At the EAM (force field) level, the (110) surface of NiAu (P4/mmm) (8.3 Å film) shows a surface energy of 1.3 J/m2.
According to optB88-vdW, the (100) surface of TiMoN (Imma) (6.2 Å film) (remark: doubtful: it includes the strain energy of another functional's geometry) has a surface energy of 2.2 J/m2.
According to CHGNet 0.3.0 (machine-learned potential), the (100) surface of orthorhombic MnCoSi (Pnma) (5.7 Å film) has a surface energy of 1.3 J/m2.
At the PBEsol level, the (110) surface of SnSeS (Imma) (8.0 Å film) shows a surface energy of 0.3 J/m2.
At the LDA level, the (11-20) surface of sodium bismuth fluoride (R-3m) (6.0 Å film) shows a surface energy of 0.4 J/m2.
According to revPBE+D3(BJ), the (0001) surface of Cu₃Ga (P6₃/mmc) (8.5 Å film) (remark: doubtful: it includes the strain energy of another functional's geometry) has a surface energy of 2.3 J/m2.
At the PBE level, the (100) surface of ordered Sc₀.₈Al₀.₂N (C2/m) (4.5 Å film) shows a surface energy of 3.3 J/m2.
According to PET-MAD-S 1.6 (machine-learned potential), the (0001) surface of C40 tantalum disilicide (P6₄22) (10.9 Å film) has a surface energy of 2.3 J/m2.